Task: estimate the HSE06@PBE result for a 2D sheet of trigonal bismuth tellurium iodide [P3m1, no. 156] (3 layers) (remark: doubtful).
Answer: electron affinity 3.77 eV

Task: estimate the r2SCAN result for the (11-20) surface of In3Ga2P2As3 [R3m] (4.1 Å film).
Answer: electron affinity 3.57 eV

Task: estimate the PBE result for a (11$\bar{2}$0)-oriented surface of hexagonal-diamond germanium [P6$_{3}$/mmc, no. 194] (12.0 Å film, hydrogen-capped).
Answer: electron affinity 3.48 eV

Q: What does revTPSS give for a (010)-oriented surface of monoclinic yttrium orthotantalate [P2$_{1}$/c, no. 14] (4.9 Å film)?
A: The electron affinity is 3.09 eV.

Q: What does PBEsol give for a (001)-oriented surface of monoclinic yttrium orthoniobate [P2/c, no. 13] (10.5 Å film)?
A: The electron affinity is 3.72 eV.

Task: estimate the LDA result for a (11$\bar{2}$0)-oriented surface of wurtzite boron nitride (7.7 Å film).
Answer: electron affinity 3.10 eV
When BN (cubic, F-43m) is measured, the electron affinity is -0.3 eV.

Q: What does LDA give for a (110)-oriented surface of orthorhombic Hg$_{2}$SeTe [Pmc2$_{1}$, no. 26] (11.6 Å film)?
A: The electron affinity is 4.97 eV.

Q: What does PBEsol give for a (100)-oriented surface of tetragonal SnHfSr$_{2}$O$_{6}$ [I4/m, no. 87] (8.7 Å film)?
A: The electron affinity is 3.38 eV.